DFT results

ordered Mg0.5Zn0.5O (Cm), -1% biaxial strain in the (100) plane
functional: r2SCAN
energy relative to the unstrained cell: 1.542 meV/atom
mean in-plane stress, positive in tension: -2.139 GPa

NiPdSi4 (R-3m)
functional: PBEsol
density of states within about 0.4 eV of the Fermi level: 0.304 states/eV per atom

CrHfNO (R3m)
functional: PBEsol
lattice constant a: 3.108 Å
lattice constant c: 14.63 Å
density: 10.60 g/cm³
mean distance to the nearest neighbour: 2.077 Å

SnCuHg2 (Fm-3m)
functional: PBE
resistivity times mean free path, ρλ (mean over directions): 7.765 10⁻¹⁶ Ω m²